DFT results

At the rev-vdW-DF2 level, the band of the Si-O stretch of OH bonded to Si (the lower in wavenumber of 2 such; one mode per cell) at the reacting site after the step O-SiMe3* + ZnEt2 → O-ZnEt* + SiMe3Et (earlier: SiMe3(NMe2) binds at O-H and loses NMe2 as HNMe2) on (101) surface of α-cristobalite SiO$_{2}$ with 4.9 Q³ silanols/nm² (A$_{cell}$ = 1.6 nm²) (remark: the product may have lower forms) shows a mean length of the stretching bonds of 1.650 Å.

According to rev-vdW-DF2, the band of the antisymmetric Si-N stretch of NH2 bonded to two Si (mixed with the bend of NH bonded to two Si; 2 modes per cell) at the reacting site after the step N-MoF5* + NH3 → N-MoF4(NH2)* + HF (earlier: MoF6 binds at N-H and loses F as HF; one surface proton had also moved) on β-Si$_{3}$N$_{4}$(0001) (NH$_{2}$: 6.0 nm⁻², NH: 6.0 nm⁻²) (A$_{cell}$ = 1.5 nm²) (remark: the product may have lower forms) has a mean length of the stretching bonds of 1.835 Å.